compound  symmetry  system  method  remark  top zone-centre optical mode [cm⁻¹]
SbNO  Cc  (001)-plane biaxial strain: -0.5%  PET-OMat-S (machine-learned potential)  without LO-TO splitting  812